Simulation summary

| formula | symmetry | system | functional | remark | result |
|---|---|---|---|---|---|
| HfCl4 adsorbed on GaN(0001), with three Cl for every four top Ga atoms | - | coverage 0.95 per nm², intact | rev-vdW-DF2//r²SCAN+rVV10 | not checked against measurements; the slab has an unscreened polarization field; a bond of the surface opens | E_ads (negative for stable adsorption) -0.17 eV |
| the gas-phase ligand exchange SiCl4 + Al(N(CH3)2)3 → SiCl3N(CH3)2 + Al(N(CH3)2)2Cl | - | - | ωB97M-V//ωB97X-D3(BJ) | not checked against measurements | ΔH‡ (298 K, singlet path, vs. separated reactants) 5.8 kJ mol⁻¹ |
| bare Mo(110) | - | reaction Ru(tmm)(CO)3 → C7H5O3Ru* + H* (by C-H scission; Ru(tmm)(CO)3 = tricarbonyl(trimethylenemethane)ruthenium) at a full inhibitor layer of butanal (bound by butanal → C4H7O* + ½ H2; 5.9 per nm²), less one molecule per cell,, 1.54 nm² cell, gas at 10 Pa | transition-state theory on r²SCAN+rVV10 | not checked against measurements; an unconfirmed saddle; the inhibitors move aside, over an unknown barrier; with estimated vibrations | Arrhenius parameter Ea for the rate constant from the adsorbed state at 250 °C 1.82 eV; log10 of the pre-exponential factor for the reaction from the adsorbed state in s⁻¹ at 250 °C 10.6; log10 of the rate constant from the adsorbed state in s⁻¹ at 250 °C -6.9; log10 of the reverse rate constant in s⁻¹ at 250 °C -6.5; log10 of the reactive uptake coefficient at 250 °C -21.9 |
| am-SiO2 with a surface concentration of 4.1 Si-CH3 moieties per nm² | - | C atom (in C5H10O2; bonded to 4 C) of reacted tBuCOOH (turned into C6H13O2 (with CH3 from the slab, on Si)), adsorption density 0.69 nm⁻² | HSE06 ΔSCF on r²SCAN+rVV10 geometries | its lab check passed, but had no case like this; one small patch, and a learned potential made the glass; other products may be lower | C 1s XPS peak position on a binding-energy scale zeroed at the adsorbate-free surface's vacuum level and calibrated with one measured line 290.02 eV |
| Mo self-diffusion along the coincidence interface of Mo(110) with Si-terminated 3C-SiC(111) | - | commensurate 6:5 interface supercell, rotated 19.5°, SiC strained 2.3%/0.2% | RPBE | the same calculation in r2SCAN missed its lab check; an idealized interface | Q along [-111] (formation + migration) 2.28 eV; Q along [1-12] (formation + migration) 2.40 eV; activation energy in the easiest direction minus the bulk value -1.67 eV |
| V_O defect in amorphous In-Ga-Zn oxide, In/Ga/Zn = 1/1/2 | - | site-averaged | r2SCAN | a learned potential made the glass; probably too shallow; leaves out levels buried in the valence band, so may be too shallow; some of its traps are shallow in r2SCAN, and may ionise in a larger cell | EKS − E_CBM for the filled defect level, q = 0 -0.83 eV |
| low-density a-InGaZnO4 model with ρ = 5.53 g·cm⁻³ | - | O atom (bonded to 1 In, 1 Ga and 1 Zn; 3.84 Å from the defect) at an O vacancy holding two H (charge +2; as one H on metal and a hydroxyl; the missing O was bonded to 1 In, 1 Ga and 1 Zn; nearest metals Zn at 1.9 Å, In at 2.1 Å, Ga at 2.7 Å, Zn at 3.4 Å and Zn at 3.4 Å) | r2SCAN | not checked against measurements; a learned potential made the glass; without the cell's charged background, about 0.2 eV higher per unit of positive charge; with the core hole its sign may differ | initial-state O 1s binding energy relative to the average for oxygen in the defect-free film 0.02 eV; initial-state oxygen 1s core-electron binding energy minus that of the same atom without the defect 0.03 eV |
| gas-phase dissociative ionization e⁻ + WF5(NHMe) → WF5 + NHMe⁺ (rearranged) + 2 e⁻ | - | - | B2GP-PLYP-D3(BJ)//ωB97X-D3(BJ) | not checked against measurements | thermochemical reaction threshold ΔE(0 K) 9.39 eV |
| amorphous Al2O3 surface with an OH density of 7.2 nm⁻² | - | reaction [C5H7O2]* + Mo(NtBu)2(NMe2)2 → NMe2* + [C5H7O2]Mo(NtBu)2(NMe2)* (Mo(NtBu)2(NMe2)2 = bis(tert-butylimido)bis(dimethylamido)molybdenum) at a full inhibitor layer of acetylacetone (enol) (bound by Hacac + OH* → C5H7O2* + H2O; 3.6 per nm²), less one molecule per cell,, slab cell with a surface area of 1.11 nm² | rev-vdW-DF2//r²SCAN+rVV10 | not checked against measurements; a lower path may exist; crowded by its periodic images; one patch of a glass that a learned potential made; the slab has a lower form | ETS − EIS, with the adsorbed state as initial state (IS) 2.77 eV |
| vacancy-compensated Y-doped Pca2₁ HfO2 (Y on 6.25% of cation sites, vacancies on 1.56% of O sites) with the dopants filling adjacent cation planes normal to b in turn | - | uniform P → −P switching, O through the cation planes via Pbcm, unstressed Hf30Y2O63 cell | r2SCAN | the same calculation in r2SCAN+rVV10 missed its lab check; real films switch at far lower fields | forward intrinsic coercive field (maximum-slope estimate from the switching path) 19.0 MV/cm; intrinsic coercive field from the maximum slope of the switching path, backward 19.0 MV/cm |
| TaPd2 | No. 71 | (011) single crystal, transport along [100], fully diffuse surface scattering (p = 0) | r²SCAN + a Boltzmann size-effect model | not checked against measurements; its bulk resistivity comes from a calculation that missed its lab check | line resistivity at 295 K (5 nm CD, aspect ratio 1) 27.2 micro-ohm cm; line resistivity at 295 K (10 nm CD, aspect ratio 1) 20.1 micro-ohm cm; line resistivity at 295 K (20 nm CD, aspect ratio 1) 16.4 micro-ohm cm |
| 4H-SiC | P63mc | Mg on Si's site next to a vacancy of C, on the hexagonal site of Si and the quasi-cubic site of C, net spin 1 μB at charge +1 and 0 μB at charge 0 | HSE06 | - | charge-state transition level (+1/0) referenced to the VBM 0.35 eV; charge-state transition level (+1/0) under the CBM 2.79 eV |
| O vacancy near the interface of SiO2 on the polar faces of 4H-SiC | - | interface 2 between 4H-SiC (C face, (000-1)) and amorphous SiO2, 1.7 Å into the SiO2, 2 Si nearest neighbours | HISS | one site in one model; the same calculation in HSE06 missed its lab check | thermodynamic transition level ε(+2/0) relative to the 4H-SiC valence band maximum 1.11 eV; thermodynamic transition level ε(0/-1) relative to the 4H-SiC valence band maximum 2.68 eV |
| HgTaS2 | No. 166 | relaxed using the r2SCAN functional | PBEsol + Boltzmann transport with a constant mean free path | the same calculation in r2SCAN missed its lab check; without dispersion, so weakly bound layers or chains may lie too far apart; the lattice has imaginary phonons at 295 K in one or more functionals; so anisotropic that a polycrystal's value can lie far from the mean | low-field Hall coefficient R0 for H ∥ a at T = 295 K -1.30 ×10⁻¹⁰ m³/C; low-field ordinary Hall coeff. (295 K, B ∥ c, n-type negative) -3.35 ×10⁻¹⁰ m³/C; orientationally averaged weak-field ordinary Hall coefficient at 295 K -1.99 ×10⁻¹⁰ m³/C |
| gaseous NiPr2 | - | name: diisopropylaminyl radical | ωB97X-D3(BJ) | - | Hirshfeld q_min(CH3) 0.01 e; maximum Hirshfeld partial charge among the CH3 groups 0.02 e; Hirshfeld group charge of each CH 0.03 e; stockholder (Hirshfeld) charge on N -0.14 e; min. Hirshfeld spin on one CH3 group 0.02; highest Hirshfeld spin population among the CH3 groups 0.06 |
| intermediate species in Si–N bond rupture via HF attack on Si(OH)3-NHCH3 (a molecular model of SiCN) in aqueous medium | - | 3 further explicit waters, etchant at 1 mol/L, associative path; at this point: adduct | ωB97M-V/SMD//B3LYP-D4 | - | Wiberg bond index of the Si–N bond to the leaving group 0.43; charge of the central Si in Knizia's intrinsic atomic orbital scheme 1.91 e; charge of the departing N atom in the intrinsic atomic orbital basis -0.62 e; Si-F WBO (newly formed bond) 0.51 |
| ligand-exchange equilibrium [VOF2(OH)(H2O)2] + HF ⇌ [VOF3(H2O)2] + H2O in water | - | - | ωB97M-V/SMD//B3LYP-D4 with 12 explicit outer waters plus a DLPNO-CCSD(T) correction found without them | not checked against measurements, and ωB97M-V/SMD's mean absolute error on binding constants is 1.8 log units; a species may have a lower form | log K at 25 °C 1.2 |
| Zn-Zr co-doped wurtzite GaN with 8.33% Zn and 8.33% Zr on the cation sites | - | (0001) thin film under 0% biaxial strain, one quasirandom Ga40Zn4Zr4N48 supercell, monodomain state | r²SCAN+rVV10 | this method missed its lab check | d33,f along the film normal 3.59 pm/V |
| wurtzite AlN | P63mc | Ge on Al's site next to a vacancy of Al, charge -2 | r2SCAN | such values missed their lab check | initial-state N 1s BE shift vs. pristine bulk (one atom, 1.2 Å from defect center) -1.39 eV; initial-state N 1s BE shift vs. pristine bulk (one atom, 2.1 Å from defect center) -0.08 eV; initial-state N 1s BE shift vs. the perfect crystal (avg. of 2 atoms, 2.6 Å from defect center) -2.52 eV; initial-state N 1s BE shift vs. the perfect crystal (avg. of 2 atoms, 3.0 Å from defect center) 0.03 eV; initial-state N 1s BE shift vs. pristine bulk (one atom, 3.7 Å from defect center) -2.21 eV |
| gaseous TiH2 | - | name: titanium dihydride | r²SCAN-D4//ωB97X-D3(BJ) | not checked against measurements | ionization energy without geometry relaxation 7.73 eV; adiabatic ionization potential with rearrangement of the cation 6.90 eV; EA (vertical) 0.49 eV |
| Zr4Al3 | No. 191 | Zr_Al–Al_i complex, minimum-energy arrangement from the configurations searched | RPBE + dilute-defect thermodynamics with r²SCAN vibrations | not checked against measurements | base-10 logarithm of the equilibrium number of defects per lattice site at 400 °C in the stoichiometric compound -30.3; log10 of the equilibrium defect concentration per lattice site at 400 °C with 0.2 at.% excess Al -33.3; log10 of the equilibrium defect concentration per lattice site at 400 °C with 0.2 at.% excess Zr -27.3 |
| single W_Al defect in the first atomic layer of Al3Sc(111) (Al/Sc termination) | - | - | rev-vdW-DF2 | this method missed its lab check on pure metals | E_sub (W replacing Al, solid W and Al as references) 2.35 eV; segregation energy ΔE_seg referenced to a like site 4.9 Å beneath the surface (negative values favour this site) 0.86 eV |
| Si0.5Ge0.5(100)-(2×1) with one F per dimer atom | - | etch step F2(g) → F (on a further Si) + F (on its neighbour Ge and a further Si), with the surface's Ge-Si parted (the first reaction of F2 near the Ge-Ge back bond of (*Ge)GeF3; once the site has reacted with 2 F2), A = 1.22 nm² per surface cell | transition-state theory on rev-vdW-DF2//r²SCAN+rVV10 | r2SCAN+rVV10 missed its lab check on barriers; another bond may react more easily; one random arrangement of the alloy; the saddle may be that of another motion | log10 of the reaction rate per free site (s⁻¹) from the gas at 1 Torr and 25 °C 3.5; log10 of the reaction rate per free site (s⁻¹) from the gas at 1 Torr and 250 °C 3.4; log10 of the reaction rate per free site (s⁻¹) from the gas at 1 Torr and 600 °C 3.5 |
| amorphous oxide of In and Ga in the atomic ratio 1:2 | - | O vacancy (charge +1; the missing O was bonded to 3 Ga; nearest metals Ga at 1.8 Å, Ga at 2.3 Å, Ga at 2.7 Å, Ga at 2.9 Å and Ga at 3.0 Å) | HSE06 on r²SCAN geometries | not checked against measurements; a learned potential made the glass; it may ionize in a larger cell; this form is never the stable one in HSE06 | standard deviation σ of the entire In, Ga and H hyperfine pattern in ESR 134.6 mT; standard deviation of the complete electron paramagnetic resonance line shape from hyperfine coupling to all indium, gallium and hydrogen nuclei but the single largest contributor 21.7 mT; fractional spin participation ratio in a supercell of approximately 180 atoms 0.022 |
| amorphous oxide of In and Ga in the atomic ratio 1:1 | - | O atom (bonded to 1 In and 2 Ga; 3.93 Å from the defect) at an O vacancy holding one H (charge +1; as H on metal; the missing O was bonded to 1 In and 2 Ga; nearest metals Ga at 1.8 Å, Ga at 2.2 Å, In at 2.5 Å, Ga at 2.8 Å and In at 3.6 Å) | r2SCAN | such values missed their lab check; a learned potential made the glass | ¹⁷O QCC (C_Q) 6.15 MHz; asymmetry ηQ of the quadrupole coupling tensor 0.47 |
| β-Si3N4(0001) with 6.0 NH2/nm² and 6.0 NH/nm² | - | band of the symmetric N-H stretch of weakly hydrogen-bonded NH2 bonded to Hf and Si (one mode per cell) at the reacting site before the step N-HfCl3* + NH3 → N-HfCl2(NH2)* + HCl (earlier: HfCl4 binds at N-H and loses Cl as HCl), A_cell = 1.5 nm² | PBEsol | - | average length of the stretching bonds 1.027 Å |
| amorphous InGaZnO_x (In/Ga/Zn molar ratio 1/1/4) | - | Zn atom (neighbours O at 1.90, 1.96 and 1.96 Å; H at 1.71 Å; nearest metal Zn at 2.69 Å; 1.71 Å from the defect) at interstitial H (charge 0; as H on metal; nearest metals Zn at 1.7 Å, In at 2.0 Å, Zn at 2.7 Å, In at 2.8 Å and Zn at 3.2 Å) | r2SCAN | a learned potential made the glass; the structure isn't a minimum in HSE06; this form is never the stable one in HSE06 | s-orbital spin population in the atom's PAW sphere -0.010 electrons; np↑ − np↓ within the atomic PAW sphere 0.002 electrons; d-orbital spin population in the atom's PAW sphere 0.059 electrons |
| the gas-phase reaction Al(C2H5)2(EtCp) → Al(C2H5)2 + EtCp | - | - | CCSD(T)//PBE0-D3(BJ) | not checked against measurements | molar enthalpy of reaction at 298 K 333.2 kJ mol⁻¹ |
| pristine (0001) facet of Co | - | ordered monolayer of the amine C18H39N (R-NH2 → RNH2*, R = octadecyl), 4.76 molecules/nm², 1 per cell | BEEF-vdW on rev-vdW-DF2 geometries | not checked against measurements | average reaction energy per adsorbate (uncoated surface and gas as reference, negative = favourable) -1.52 eV; φ (uncoated substrate) 5.14 eV |
| gas-phase dissociative electron attachment e⁻ + RhCp(NMe3) → RhCp⁻ + NMe3 | - | - | r²SCAN-D4//ωB97X-D3(BJ) | not checked against measurements | thermochemical reaction threshold ΔE(0 K) 0.52 eV |
| amorphous Si2N2O | - | reaction Si-N + H2 → Si-H + H-N of one molecule with one Si-N bond, at one 1.73 Å bond picked as typical, with the attacked Si bonded to 1 O and 3 N, and the leaving N to 3 Si at angles of 86° and 119° to the bond, with the molecule beside it, before it reacts | r²SCAN+rVV10 | a learned potential made the glass | Si(attacked)–N(leaving) distance 1.73 Å; distance between the attacked Si and the attacking H of the molecule 3.60 Å; distance between the molecule's attacking and transferred hydrogen atoms 0.74 Å; d(N_leaving–H_transferred) 2.23 Å |
| monoclinic hafnium dioxide | - | N(O) center, O sublattice position coordinated by 3 Hf atoms, mean separation 2.08 Å, total spin magnetization 0 μB (charge state +3), 1 μB (charge state +2), metastable state of the +3 defect | r2SCAN | one charge is never the lowest (negative U); a lower electronic state was found; one charge would lose its carrier to a band; from an extrapolated curve; such values missed their lab check | E(q = +3, Req of q = +2) − E(q = +3, Req of q = +3) 0.84 eV; Huang–Rhys factor in charge state +3, starting from the geometry of charge state +2 23 |